Calculated properties

hydroxylated (-111) surface of monoclinic ZrO2, with 4.5 bridging OH groups per nm², H2O adsorbed on a full inhibitor layer of 3-hexyne (bound by hexyne + H* → C6H11*; 3.0 per nm²), lateral cell area: 1.33 nm² by r2SCAN+rVV10 => shortest distance from the molecule's O to the surface's Zr 2.32 Å, shortest distance from the molecule's H to the surface's O 1.66 Å, elongation of the molecule's most stretched O-H bond on adsorption 4 %, net Bader charge of the adsorbed molecule 0.00 e